Calculated properties

With TASK, we obtain for Ti on Si's site with added H near the interface of nitrided SiO2 on the polar faces of 4H-SiC (d = 3.1 Å into 4H-SiC, interface 1, 4H-SiC (0001) (Si face)/nitrided SiO₂) (remark: one site in one model; one charge is only metastable; its depth differs with its charge; not checked against measurements) an ε(-1/-2) − E_VBM, 4H-SiC of 3.01 eV.